Within r2SCAN meta-GGA, Na2K2H4SeS3 [Cm] is found to have a minimum first-shell coordination distance d_min of H of 1.344 angstrom and a distance from hydrogen to the furthest atom in its first coordination sphere of 1.468 angstrom.

Within DFT (PBEsol), Li6S2HI [C2] is found to have a minimum first-shell coordination distance d_min of H of 1.838 angstrom and a distance from hydrogen to the furthest atom in its first coordination sphere of 1.856 angstrom.

Within DFT (PBE), HInO2 [Pmn21] (-3.6% biaxial strain in the (001) plane) (remark: doubtful) is found to have a minimum first-shell coordination distance d_min of H of 1.062 angstrom and a distance from hydrogen to the furthest atom in its first coordination sphere of 1.062 angstrom.